First-principles data

compound, symmetry, system, theory, result
Ag1 Au1 Ba1 F6, C2, -, r2SCAN, peak center of the strongest Raman line 63 cm-1; area percentage of the strongest Raman peak 32; absolute Raman efficiency of the dominant peak 100000 ×10⁻⁹ per cm per sr; total Raman scattering efficiency 320000 ×10⁻⁹ per cm per sr; average high-frequency dielectric constant ε∞ 4.11
Na3 O4 Sb1, P2/c, for T = 600 K, r2SCAN, κph 1.8 W/(m K); isotopically pure lattice thermal conductivity 1.8 W/(m K); κ_lat (grain size 100 nm) 1.6 W/(m K); lattice contribution to the thermal diffusivity 0.56 mm²/s; ρc_v 3.21 MJ/(m³ K); heat-capacity-weighted relative anharmonic linewidth (% of phonon frequency) 7.6
MgHgO2, C2/c, at 600 K, r2SCAN, lattice thermal conductivity along the a axis within a single 100 nm grain 4.7 W/(m K); b-axis lattice thermal conductivity of a single 100 nm grain 4.2 W/(m K); c-axis κph within one 100 nm crystallite 5.2 W/(m K)
F6 Mg1 Ni1 Pd1, P4_2nm, for T = 300 K, r2SCAN+U, upper cut-off frequency enclosing 50% of the integrated spectral thermal conductivity κ(ω) for 100 nm grains 83 cm-1; upper cut-off frequency enclosing 90% of the integrated spectral thermal conductivity κ(ω) for 100 nm grains 191 cm-1
Al3 O7 P1, R3m, for T = 300 K, r2SCAN, a-axis lattice thermal conductivity 13 W/(m K); lattice thermal conductivity κl in the b direction 13 W/(m K); κ_lat (c axis) 14 W/(m K)
Ba1 La2 Mn1 S5, I4/mcm, -, r2SCAN, rms displacement of Ba along c at 298 K 0.122 Å; u_rms of Ba perpendicular to c at 298 K 0.113 Å; rms displacement of La along c at 298 K 0.095 Å; u_rms of La perpendicular to c at 298 K 0.087 Å; rms displacement of Mn along c at 298 K 0.080 Å; u_rms of Mn perpendicular to c at 298 K 0.101 Å
normal spinel Mg2SnO4, -, -, r2SCAN, 1D u_rms(Mg) at 0 K 0.048 Å; 1D u_rms(Sn) at 0 K 0.031 Å; 1D u_rms(O) at 0 K 0.053 Å
As5 La3 Ti1, P6_3/mcm, -, HSE06 + SOC, Seebeck coefficient at zero doping and T = 300 K 9 μV K⁻¹; Seebeck coefficient at zero doping and T = 600 K 18 μV K⁻¹; Seebeck coefficient at zero doping and T = 900 K 24 μV K⁻¹